DFT results

| Compound | Case | Theory | Remark | Eel(S = 0) − Eel(S = 1) [eV] |
|---|---|---|---|---|
| gaseous In(NMe3)⁻ | triplet, in loosely held pieces, anion of: (trimethylamine)indium | ωB97M-V//ωB97X-D3(BJ) | the singlet is spin-contaminated, so the true gap is probably about twice this | 0.13 |